First-principles data

## atomic N adsorbed on bare ZrN(100), coverage 0.73 per nm²
RPBE results
remark: the same calculation in r2SCAN+rVV10 missed its lab check
E_slab+ads − E_slab − E_ads,free: -4.26 eV
adsorption energy using one-half the total energy of free N₂ as the zero: 0.81 eV

## magnesium replacing aluminum paired with oxygen replacing nitrogen at the 180-degree domain wall on (101̄0) in wurtzite AlN, the zigzag inversion boundary IDB*, charge 0, defect at (0.333, 0.667, 0) and (-0.333, 0.333, 0) of the non-polar parent's cell, one defect per 185 Å² of wall, wall moving held flat
r2SCAN+rVV10 results
remark: not checked against measurements
ΔE_barrier for the DW to pass the defect, overall, easier direction: 6.254 eV
overall barrier to wall passage through the defect, higher-barrier direction: 6.254 eV
activation energy for motion of an equal area of pristine domain wall: 6.034 eV

## zinc-blende BP, Ptᵢ
DD-RSH-CAM results
remark: a lower state may be missing; spin-orbit coupling matters here, and is left out; less sure for a partly filled d or f shell; this method missed its lab check
(1+/0) charge transition level above the VBM: 0.42 eV
(1+/0) charge transition level below the CBM: 1.54 eV

## a single C adatom on Ni(100)
r2SCAN+rVV10 results
remark: this method missed its lab check on barriers
ΔE_hop, easy direction: 1.174 eV